Simulation summary

| Formula | System | Method | Remark | I$_{IR}$ per cell (E ⊥ surface) [km/mol] |
|---|---|---|---|---|
| α-cristobalite SiO$_2$(101) with a single-silanol density of 4.9 nm⁻² | band of the Si-O stretch of OH bonded to Si (mixed with the motion of the slab's own bonds; the higher in wavenumber of 2 such; 2 modes per cell) at the reacting site after the step O-SiMe3* + SiCl4 → O-SiCl3* + SiMe3Cl (earlier: SiMe3(NMe2) binds at O-H and loses NMe2 as HNMe2), 1.6 nm² cell | PBEsol | not checked against measurements; the product may have lower forms | 4.3 |